Calculated properties

Compound & Space group & System & Functional & Theoretical band gap [eV] \\
\hline
Cd4S3Se & #12 & (010)-oriented surface, d_slab = 3.9 Å & HSE06 & 1.91 \\
VRuTe3 & #148 & - & PBEsol+DMFT & 0.00 \\
Rh5SiGe2 & #26 & - & rMS-RPBEl & 0.00 \\
Zn3HgS3Se & #38 & - & B1WC & 1.91 \\